First-principles data

hybrid DFT (HSE06) run on IGZO (P2/m), W-on-In substitution neighboring a Mg-on-Zn substitution, Ga and Zn ordered in rows, charge +2, spin 1/2, on the In site with 6 O at a mean 2.19 Å, about C1 symmetry, nucleus: Zn with 4 O at 1.96 to 2.06 Å, 3.57 Å from the atom with the most spin (remark: sensitive to the k-mesh) finished: ⁶⁷Zn electric quadrupole coupling e²qQ/h = 10.0 MHz, η = 0.18, spin density integrated over the atom's Voronoi cell = 0.002 electrons, s-projected spin magnetization within the atom's PAW sphere = 0.001 electrons, p-orbital spin population in the atom's PAW sphere = 0.001 electrons
PBEsol on HSE06 geometries run on zincite (zinc oxide), missing Zn atom neighboring a Li-on-Zn substitution, charge -1, spin 1, about C1 symmetry, nucleus: Zn with 4 O at 1.93 to 2.01 Å, 3.97 Å from the atom with the most spin finished: ⁶⁷Zn electric quadrupole coupling e²qQ/h = 7.96 MHz, spin density integrated over the atom's Voronoi cell = 0.016 electrons
hybrid DFT (HSE06) run on wurtzite AlN (P63mc), Be on Al's site next to Zn on Al's site, charge +1, spin 3/2, about Cs symmetry, nucleus: Zn with 4 N at 1.91 to 2.17 Å, part of the defect, 5.13 Å from the atom with the most spin (remark: a lower, rearranged state exists; a state with opposed spins is lower; the ground state is unsure) finished: ⁶⁷Zn electric quadrupole coupling e²qQ/h = -45.0 MHz, η = 0.59, spin density integrated over the atom's Voronoi cell = 0.103 electrons, s-projected spin magnetization within the atom's PAW sphere = -0.030 electrons, p-orbital spin population in the atom's PAW sphere = 0.053 electrons, integrated d spin density inside the atomic PAW sphere = 0.090 electrons
r²SCAN on HSE06 geometries run on alpha-aluminum oxide (R-3c), Zn-on-Al substitution neighboring a Ga-on-Al substitution, charge +1, spin 1, about C1 symmetry, nucleus: Zn with 6 O at 1.92 to 2.23 Å, part of the defect, 2.23 Å from the atom with the most spin (remark: HSE06, which gave the structure, may spread the hole too far) finished: ⁶⁷Zn electric quadrupole coupling e²qQ/h = -9.92 MHz, spin density integrated over the atom's Voronoi cell = 0.184 electrons
DD-PBE0 on HSE06 geometries run on rutile SnO2 (P42/mnm), N on O's site next to Zn on Sn's site, charge -2, spin 1/2, about C2v symmetry, nucleus: Zn with 1 N at 2.06 Å and 5 O at 2.06 to 2.14 Å, part of the defect, 2.06 Å from the atom with the most spin (remark: the sign means little, as η is near 1) finished: ⁶⁷Zn electric quadrupole coupling e²qQ/h = 15.3 MHz